low-density non-crystalline InGaZnO4 (mass density 5.53 g/cm³), O atom (bonded to 3 In and 1 Zn; to 2 In and 1 Zn without the defect; 3.90 Å from the defect) at an O vacancy holding one H (charge -1; as H on metal; the missing O was bonded to 1 In, 1 Ga and 1 Zn; nearest metals Zn at 1.8 Å, In at 2.4 Å, Ga at 2.8 Å, In at 2.9 Å and Zn at 3.0 Å) | DFT-r2SCAN (remark: not checked against measurements; a learned potential made the glass; metals trap two of the electrons, and in HSE06 such forms are almost never as stable as charge +1; includes a lasting rearrangement of the glass; without the cell's charged background, about 0.2 eV higher per unit of positive charge; with the core hole its sign may differ) | O 1s binding energy shift without final-state effects, relative to the O average in the defect-free film -0.49 eV | O 1s binding energy shift in the initial-state approximation, relative to the same atom without the defect 0.10 eV